DFT results

Task: estimate the PET-OMat-S (machine-learned potential) result for RhPt2Zn (I-4m2, No. 119) (remark: without LO-TO splitting).
Answer: top optical phonon 205 cm⁻¹